DFT (r2SCAN) gives AgSc2YO (space group P4/mmm, tetragonal) a mean atomic volume of 18 Å3/atom.
DFT (r2SCAN) predicts that RuLaPF (space group P4/nmm, tetragonal) has an occupation n_3p per P atom of 3.5, a barycentre of the filled part of the P 3p band referenced to the Fermi energy of -4.57 eV, an occupation n_2p per F atom of 5.5 and a barycentre of the filled part of the F 2p band referenced to the Fermi energy of -7.69 eV.
r²SCAN+rVV10 predicts that Np3BiRb4Te8 (space group R-3m, rhombohedral) has a me* of 0.67 m0.
DFT (r2SCAN) predicts that Ga3IrEu2 (space group P6_3/mmc, hexagonal) has an avg. Im ε_inter for λ from 800 to 2500 nm of 33.
DFT (r2SCAN) predicts that Pd4La3Ge2 (space group C2/m, monoclinic) has a real permittivity ε′ at 633 nm of -4.9 and an optical dielectric constant (imaginary part, 633 nm) of 13.
DFT (r2SCAN) predicts that Fe4YB4 (space group P4_2/n, tetragonal) has an EFG Vzz (Y) of 14.4 ×10²¹ V/m², an EFG asymmetry (Y) of 0.00, an EFG Vzz (Fe) of -5.05 ×10²¹ V/m², an EFG asymmetry (Fe) of 0.93, an EFG Vzz (B) of 1.22 ×10²¹ V/m² and an EFG asymmetry (B) of 0.19.
hybrid DFT (HSE06) gives La2MnFeO6 (space group P-1) a calculated minimum direct band gap of 2.10 eV.
DFT (r2SCAN) gives Gd2GaGe (space group Amm2) an interband imaginary permittivity ε″ at 3 eV of 15 and an interband imaginary permittivity ε″ at 5 eV of 9.1.